1. RbEr2Cu3Se5 in Cmcm: derived from HSE06, and from the study of doping limits (r²SCAN+rVV10, against HSE06's band edges) energy difference between the n-type and p-type doping limits 0.85 eV
2. AlGa2InO6 in Cm: HSE calculated band gap E_g 4.02 eV
3. As2Bi4Se3 in P-3m1: r²SCAN+rVV10 D_calc 8.04 g/cm3, E_compound − E_competing phases 29 meV per atom, atomisation energy per atom 2.93 eV atom⁻¹
4. Ga2GeTe in I-42d: G0W0 from r²SCAN bandgap calculated with G0W0 1.16 eV
5. Au31S16Tl(01-15) in R-3m: r²SCAN (remark: perhaps lowered by a distortion) surface energy γ 0.43 J/m²
6. Ca2CoTeO6 in P21/c: r²SCAN+U incompressibility 147 GPa
7. InI2Br in P1: r²SCAN+rVV10 G 8 GPa, tensile modulus 20 GPa
8. NpAsTe in P21/m: r²SCAN+rVV10 D_calc 9.34 g/cm3, E_compound − E_competing phases -65 meV per atom, atomisation energy per atom 4.63 eV atom⁻¹, DOS at E_F 0.26 per eV per atom
9. MgO6Ru2 in P42/mnm: r²SCAN+U largest atom-resolved magnetic moment 1.49 μB, net magnetization 0.00 T, energy by which FM order is favored over the best competing order -199 meV per magnetic atom
10. Li2SnTe4Tl2 in Fmm2: HSE calculated band gap E_g 1.15 eV
11. C18F16 in P-1: r²SCAN+rVV10 D_calc 2.15 g/cm3, E_compound − E_competing phases 340 meV per atom, atomisation energy per atom 5.36 eV atom⁻¹
12. BPt2Y in P6222: r²SCAN volume 16.3 A^3/atom
13. AsTe2Ti2 in R-3m: r²SCAN net magnetization 0.00 Bohr magnetons per atom
14. Pd2Cu5 in C2/c: r²SCAN+rVV10 D_calc 10.17 g/cm3, E_compound − E_competing phases 26 meV per atom, atomisation energy per atom 4.30 eV atom⁻¹, DOS at E_F 0.31 per eV per atom
15. Mg3O8Ta2 in C2/c: HSE volume 12.4 A^3/atom
16. Mg2ZnSe2S in P21: r²SCANh volume 23.8 A^3/atom
17. HfZr2N4 in Pnma: r²SCAN formation enthalpy -1.79 eV atom⁻¹
18. Hf2InC MAX phase in P63/mmc, (10-10) surface: r²SCAN surface energy γ 1.92 J/m²
19. Y6AgS4 in C2/m: r²SCAN volume 23.4 A^3/atom
20. Li2CuGa2 in R-3m, (01-15) surface: r²SCAN work function Φ 2.76 eV
21. BiWSbO6 in C2: HSE calculated band gap E_g 2.34 eV
22. CaAgZn in C2/m: r²SCAN net magnetization 0.00 Bohr magnetons per atom
23. tin(II) tungstate (SnWO4) in Pnna, (010) facet: band alignment (HSE06, as a correction to r²SCAN+rVV10) min(CBO, VBO) vs. Si (HSE06) -0.08 eV, hole barrier height from Si (HSE06, most stable facet) -0.08 eV, HSE06 electron injection barrier from silicon at the most stable face 0.87 eV
24. Li2SrGeS4 in I-42m: HSE06+D3 calculated band gap E_g 3.19 eV [measured: band gap = 3.75 eV (tetragonal)]
25. CuMg7O32Sc16 in P-43m: r²SCAN0 volume 11.8 A^3/atom
26. calcium zirconium trioxide (CaZrO3) in Cmcm: r²SCAN+rVV10 D_calc 4.58 g/cm3, E_compound − E_competing phases 37 meV per atom, atomisation energy per atom 6.96 eV atom⁻¹ [measured: CaZrO3 (perovskite type, Pnma): density = 4.621 g/cm³ (X-ray cell volume)]
27. CoNiSb6 in C2/m: r²SCAN+rVV10 D_calc 7.52 g/cm3, E_compound − E_competing phases 19 meV per atom, atomisation energy per atom 3.47 eV atom⁻¹, DOS at E_F 0.39 per eV per atom
28. BaLiSb in P63/mmc: r²SCAN formation enthalpy -1.15 eV atom⁻¹
29. half-Heusler PtSnZr: r²SCAN volume 21.6 A^3/atom
30. hafnium tin carbide MAX phase: GGA-PBEsol mean linear thermal expansion coefficient at 300 K (full QHA, PBEsol) 7.5 ppm/°C, proportion of the positive thermal expansion contribution cancelled by negative-Grüneisen phonons at 300 K in PBEsol 0.00 % [measured: linear thermal expansion coefficient = 8.1 10⁻⁶/K (211 MAX phase, polycrystal, dilatometry)]
31. In4MgPt in I4/mcm: r²SCAN+rVV10 elongation of the equilibrium crystal habit 1.04, Wulff shape flatness 1, surface area fraction of the dominant form on the equilibrium crystal shape 18 %, ⟨γ⟩_Wulff 0.88 J/m², formation energy at a particle size of 5 nm -0.217 eV atom⁻¹, Wulff shape sphericity Ψ 0.98
32. AlCuGeSe4 in I-4: B3LYP calculated band gap E_g 2.26 eV [measured: AlCuGeSe4 (tetragonal): band gap = 2.25 eV]